| Crystal | Symmetry | Method | Remark | Energy of formation [eV per atom] | expt. |
|---|---|---|---|---|---|
| FeMn₄ | I4/m | SevenNet-0 (machine-learned potential) | not the ground state | 0.00 | - |
| Ga₂S₂Te | I4₁md | WC | - | -0.59 | - |
| Mg₂CdZnO₄ | Amm2 | DFT (r2SCAN) | - | -2.09 | - |
| LiFeF₄ | Cmmm | MS1 | doubtful: it includes the strain energy of another functional's geometry | -2.50 | - |
| PdAgC₂ | R3̄m | DFT (PBEsol) | - | 1.65 | - |
| SnSi₃ | Pmmn | DFT (r2SCAN) | - | 0.10 | - |
| Mg5S4Se | R3m | DFT (PBEsol) | - | -1.37 | - |
| Ba3Sr | Cmmm | PET-OMat-S (machine-learned potential) | - | 0.00 | - |
| Pt₉Al₂Ga | P3̄m1 | DFT (r2SCAN) | - | -0.63 | - |
| MnFe2Sn | Fm-3m | DFT (PBEsol) | not the ground state | 0.09 | - |
| PbGeSi₄ | P3m1 | DFT (LDA) | - | 0.21 | - |
| tantalum(V) oxide | Pbam | DFT (r2SCAN) | - | -2.97 | Ta2O5 (phase not stated): formation enthalpy = -489 kcal/mol (298 K) |